Simulation summary

PBE predicts that a Nb dopant on a Mo site (Nb_Mo) in hexagonal MoNiP2 (P63/mmc) (1 in 8) has a lattice constant a of 3.355 Å, a lattice constant c of 11.20 Å, a mean distance from the doped site to its 8 nearest neighbours of 2.578 Å and a change in volume per atom of 0.571 %.
PBEsol predicts that Ag substituting for Zn in Mg3ZnO4 (Cmmm) (1 in 4) has a lattice constant a of 5.984 Å, a lattice constant b of 8.590 Å, a lattice constant c of 3.000 Å, a mean distance from the doped site to its 6 nearest neighbours of 2.244 Å and a change in volume per atom of 2.172 %.
PBEsol predicts that a B dopant on a Ge site (B_Ge) (site 2 of 2) in orthorhombic SnGe2SiO8 (Imm2) (16.7% B) has a lattice constant a of 6.230 Å, a lattice constant b of 6.337 Å, a lattice constant c of 5.931 Å, a mean distance from the doped site to its 6 nearest neighbours of 1.909 Å and a change in volume per atom of 0.439 %.
PBE+D3(BJ) gives an I dopant on a S site (I_S) (site 2 of 7) in trigonal Mo3WS7Se (P3m1) (1 in 28) a lattice constant a of 3.171 Å, a lattice constant c of 24.56 Å, a mean distance from the doped site to its 3 nearest neighbours of 2.773 Å and a change in volume per atom of 1.154 %.
r2SCAN predicts that a Hg dopant on an Ag site (Hg_Ag) in cubic ScAgKCsCl6 (F-43m) (1 in 4) has a lattice constant a of 10.47 Å, a mean distance from the doped site to its 6 nearest neighbours of 2.790 Å and a change in volume per atom of 2.441 %.
r2SCAN predicts that a N dopant on an O site (N_O) (3-fold site) in ferroelectric orthorhombic ZrO2 (1 in 16) has a lattice constant a of 5.287 Å, a lattice constant b of 5.084 Å, a lattice constant c of 5.121 Å, a mean distance from the doped site to its 3 nearest neighbours of 2.172 Å and a change in volume per atom of 0.689 %.
PBE gives orthorhombic SnGeN2 (Ima2) a lattice constant a of 5.708 Å, a lattice constant b of 7.811 Å, a lattice constant c of 5.154 Å, a density of 6.340 g/cm³, a mean distance to the nearest neighbour of 1.975 Å and a shortest distance between two atoms of 1.845 Å.
PBEsol gives trigonal Sn3SSe2 (P-3m1) a lattice constant a of 4.154 Å and a lattice constant c of 10.16 Å.
LDA predicts that an As dopant on a Te site (As_Te) (next to 1 Cd and 3 Zn) in trigonal Zn5CdS3Te3 (P3m1) (1 in 9) has a lattice constant a of 3.987 Å, a lattice constant c of 20.13 Å, a mean distance from the doped site to its 4 nearest neighbours of 2.375 Å and a change in volume per atom of -2.113 %.
PBEsol predicts that an O dopant on a N site (O_N) (next to 3 Mo and 3 V) in trigonal Mo2TiVN4 (P-3m1) (6.25% O) has a lattice constant a of 2.817 Å, a lattice constant c of 10.96 Å, a mean distance from the doped site to its 6 nearest neighbours of 2.175 Å and a change in volume per atom of 0.306 %.
PBE+D3(BJ) gives rhombohedral In2TeSe (R3m) a lattice constant a of 4.174 Å, a lattice constant c of 25.36 Å, a density of 5.679 g/cm³, a mean distance to the nearest neighbour of 2.747 Å and a mean spacing of the layers of 8.452 Å.
PBEsol gives Ti substituting for Ta in TaMoCo3Ni3 (Amm2) (1 in 4) a lattice constant a of 4.085 Å, a lattice constant b of 5.065 Å, a lattice constant c of 8.792 Å, a mean distance from the doped site to its 12 nearest neighbours of 2.530 Å and a change in volume per atom of -0.622 %.
In the lab, BiSe (P-3m1) shows a = 5.99 Å (298 K). r²SCAN+D3(BJ) gives nevskite (BiSe) a lattice constant a of 4.214 Å and a lattice constant c of 23.38 Å.
PBE+D3(BJ) gives monoclinic PtSnS2SeTe (Pm) a lattice constant a of 5.379 Å, a lattice constant b of 3.808 Å, a lattice constant c of 13.10 Å, a density of 7.235 g/cm³, a mean distance to the nearest neighbour of 2.544 Å and a β of the conventional cell of 90.28 °.
PBEsol gives orthorhombic TiHfSi4 (Amm2) a lattice constant a of 3.598 Å, a lattice constant b of 3.585 Å and a lattice constant c of 13.88 Å.
PBE predicts that an As dopant on a S site (As_S) in galena (PbS) (1 in 16) has a lattice constant a of 6.001 Å, a mean distance from the doped site to its 6 nearest neighbours of 2.974 Å and a change in volume per atom of -0.578 %.